DFT results

Q: What does PET-OMAD-S (machine-learned potential) give for MgCdZn2Se4 in I-42m, No. 121?
A: The incompressibility is 55 GPa.

Q: What does PET-OMAD-S (machine-learned potential) give for Pt4Cd in R-3m, No. 166?
A: The incompressibility is 218 GPa.

Q: What does DFT-PBEsol give for Mg5HgO6 in P4/mmm, No. 123?
A: The incompressibility is 142 GPa.

Task: estimate the HSEsol result for MgAlSiN3 in P21, No. 4.
Answer: incompressibility 201 GPa

Task: estimate the rVV10 result for Mg2VI6 in P-31m, No. 162.
Answer: incompressibility 21 GPa

Task: estimate the PET-OMAD-S (machine-learned potential) result for SrAg2S2 in I41/amd, No. 141.
Answer: incompressibility 41 GPa

Task: estimate the DFT-HSE06 result for MgHf2Ti in P4/mmm.
Answer: incompressibility 80 GPa

Q: What does PET-MAD-S 1.6 (machine-learned potential) give for HfNb2 in Cmmm, No. 65?
A: The incompressibility is 113 GPa.

Task: estimate the PET-MAD-S 1.6 (machine-learned potential) result for ZrTa2MoB4 in Pmm2, No. 25.
Answer: incompressibility 224 GPa

Task: estimate the PET-OMat-S (machine-learned potential) result for Hg5Zn2Se7 in I-4m2.
Answer: incompressibility 44 GPa

Task: estimate the DFT-PBEsol result for LiAs3O8 in C2/m, No. 12.
Answer: incompressibility 38 GPa

Q: What does DFT-PBEsol give for Ag4Pt2GaSi in P-6m2, No. 187?
A: The incompressibility is 138 GPa.

Task: estimate the DFT-HSE06 result for TiNbGe4 in F222.
Answer: incompressibility 143 GPa

Task: estimate the DFT-PBEsol result for FeMo5Ge2 in P-4m2, No. 115.
Answer: incompressibility 237 GPa

Q: What does PET-OMat-S (machine-learned potential) give for half-Heusler VRuSb in F-43m?
A: The incompressibility is 156 GPa.

Task: estimate the DFT-PBEsol result for CdZn4Se3Te2 in Imm2.
Answer: incompressibility 56 GPa

Task: estimate the rVV10 result for W3Te2S4 in P1, No. 1.
Answer: incompressibility 49 GPa

Q: What does SevenNet-0 (machine-learned potential) give for Sr2HfZrO6 in Cm, No. 8?
A: The incompressibility is 104 GPa.

Q: What does PET-OMAD-S (machine-learned potential) give for NaCl-type HfC?
A: The incompressibility is 227 GPa.
In the lab, it shows a bulk modulus of 243 GPa (rock salt, single crystal, from measured single-crystal elastic constants).

Q: What does PET-OMAD-S (machine-learned potential) give for TaVC2 in Pmmn, No. 59?
A: The incompressibility is 289 GPa.

Task: estimate the DFT-r2SCAN result for cubic perovskite BaNbO3 in Pm-3m, No. 221.
Answer: incompressibility 185 GPa

Q: What does DFT-r2SCAN give for Al2CS in I-42d, No. 122?
A: The incompressibility is 122 GPa.

Task: estimate the DFT-PBEsol result for CuAu-ordered CuAlS2.
Answer: incompressibility 92 GPa
Experiment gives CuAlS2 (chalcopyrite, I-42d) a bulk modulus of 94 GPa.

Q: What does MACE-MPA-0 (machine-learned potential) give for Ir7Rh2 in P-31m, No. 162?
A: The incompressibility is 408 GPa.